Q: What does r²SCAN give for PdNi5Te8 (F-43m, cubic)?
A: The formation energy is -0.25 eV/atom.

Task: estimate the MS1 result for a (110)-oriented Ti5Ru surface (P4/mmm, tetragonal) (8.5 Å film).
Answer: density of states within about 0.2 eV of the Fermi level 1.135 states/eV per atom

Q: What does HSE give for aluminum-site zinc (site 6 of 6) in Al6N2P3As (Cm, monoclinic) (1 in 18)?
A: The theoretical widest gap near the Fermi level is 0.835 eV and the theoretical gap between filled and empty levels is 0.000 eV.

Q: What does r²SCAN give for a (100)-oriented YAgS2 surface (P2/m, monoclinic) (19.4 Å film)?
A: The electron affinity is 2.80 eV.